According to r²SCAN, cubic Ca2PtPd [Fm-3m, no. 225] (remark: doubtful) has an average Fermi velocity of 5.688 10⁵ m/s.

According to r2SCAN+SOC, ScZr2 [I4/mmm] (remark: doubtful) has an average Fermi velocity of 2.417 10⁵ m/s.

According to optPBE-vdW, tetragonal Y2PdAg [P4/mmm, no. 123] ((110) biaxial strain, ε_∥ = +2%, ε_⊥ = 0) (remark: doubtful) has an average Fermi velocity of 4.524 10⁵ m/s and an energy relative to the unstrained structure of 9.006 meV per atom.

At the r2SCAN+SOC level, trigonal SrLa [P-3m1, no. 164] (using the CaLa cell parameters) (remark: doubtful) shows an average Fermi velocity of 2.162 10⁵ m/s.

At the r²SCAN level, tetragonal ZrSe [P4/nmm, no. 129] (remark: doubtful) shows an average Fermi velocity of 2.929 10⁵ m/s.

According to WC, cubic Sc2AgGa [Fm-3m, no. 225] has an average Fermi velocity of 2.600 10⁵ m/s.

According to r²SCAN, monoclinic TlAu2Sb [Pm, no. 6] (remark: doubtful) has an average Fermi velocity of 9.449 10⁵ m/s.

At the GGA-PBEsol level, orthorhombic In2CuAu [Amm2, no. 38] (remark: doubtful) shows an average Fermi velocity of 10.13 10⁵ m/s.

At the r²SCAN level, LiCu3 [Pm-3m] (+2.4% shear strain between [110] and [001]) (remark: doubtful) shows an average Fermi velocity of 7.669 10⁵ m/s.

At the sX-LDA level, tetragonal SrPb2Bi [P4/mmm, no. 123] shows an average Fermi velocity of 6.404 10⁵ m/s.

According to LDA, tetragonal VNi2Ag [P4/mmm, no. 123] (remark: doubtful) has an average Fermi velocity of 2.910 10⁵ m/s.

At the optPBE-vdW level, Mn2AlGe [I4mm] shows an average Fermi velocity of 1.877 10⁵ m/s.

According to LDA, CaRuAs [P-6m2] (remark: doubtful) has an average Fermi velocity of 3.373 10⁵ m/s.

At the optB86b-vdW level, V2MoRu [Fm-3m] (remark: doubtful) shows an average Fermi velocity of 2.988 10⁵ m/s.

According to HSE, NiAs-type ScTe [P63/mmc] (-1% biaxial strain in the (11-20) plane) (remark: doubtful) has an average Fermi velocity of 4.668 10⁵ m/s.

According to r²SCAN, rhombohedral Sn2AsSe [R-3m, no. 166] (using the Sn2AsTe cell parameters) (remark: doubtful) has an average Fermi velocity of 6.380 10⁵ m/s.